MACE-MPA-0 (machine-learned potential) gives intermetallic MoFe<sub>3</sub> (Pm-3m, No. 221) a Voigt–Reuss–Hill shear modulus of 63.14 GPa, a VRH Young's modulus of 168.9 GPa, an elastic stiffness constant C<sub>11</sub> of 206.1 GPa, an elastic stiffness constant C<sub>12</sub> of 157.1 GPa, an elastic stiffness constant C<sub>44</sub> of 116.4 GPa and a VRH Poisson's ratio of 0.338.
PBEsol+DMFT predicts that vanadium tantalum sulfide (VTaS<sub>4</sub>) (P-1, No. 2) has a max. long-lived d moment (PM state) of 1.081 μB, a largest unscreened (instantaneous) d-shell local moment of 2.046 μB and a ratio of the quasiparticle effective mass to the band mass of 2.007.
mBEEF predicts that Al3B5N5As3 (P3m1) has a density of states N(E) averaged over approximately E<sub>F</sub> ± 0.4 eV of 0.074 states/eV per atom.
vdW-DF3-opt2 gives gray As (R-3m) (+1% uniaxial strain along [1-100]) (remark: without LO-TO splitting) a highest optical phonon frequency at Γ of 240 cm^-1. Measurements on unstrained As (R-3m) find a highest zone-centre phonon of 257 cm⁻¹ (A1g mode, crystalline arsenic, Raman).
DFT (PBEsol) gives cesium rubidium mercury antimonide (Cs<sub>2</sub>Rb<sub>2</sub>HgSb<sub>2</sub>) (R-3m, No. 166) (+1% isotropic strain within the (0001) plane) a directional harmonic mean hole mass ⟨1/m<sub>h</sub>*⟩⁻¹ of 1.101 m_0, a strain-induced change in total energy of 0.670 meV per atom and a direction-averaged in-plane stress σ<sub>ip</sub> (positive for tension) of 0.217 GPa.
MACE-MPA-0 (machine-learned potential) gives intermetallic HfRhPb (Pnma, No. 62) (ε_[100] = -0.75%, uniaxial) a volume of 21 A^3/atom.
DFT-LDA predicts that mercury oxide (P6<sub>3</sub>mc, No. 186) (remark: doubtful: it includes the strain energy of another functional's geometry) has a formation energy from the elements of -0.4 eV per atom. Experimentally, HgO (yellow, Pnma) has a formation enthalpy of -90.21 kJ/mol (298 K).
rev-vdW-DF2 predicts that Hf<sub>3</sub>SeTe<sub>5</sub> (P3m1, No. 156) has a formation energy from the elements of -0.9 eV per atom.
PET-OMAD-S (machine-learned potential) gives Al<sub>3</sub>N<sub>2</sub>As (I-4m2, No. 119) (+0.75% isotropic strain within the (001) plane) a lowest zone-center optical phonon frequency (negative if imaginary) of 143.7 cm^-1.
r2SCAN meta-GGA gives AgBC4PN3 (R3m) (+2.4% uniaxial strain along [11-20], other dimensions held) (remark: doubtful) an electron band mass of 3.13 m_0.
r2SCAN+SOC gives HfTiW2Si4 (Pmmm) a volume of 15 A^3/atom.
DFT (PBEsol) gives Lu4SnTe4 (C2/m) a formation energy from the elements of -1.1 eV per atom.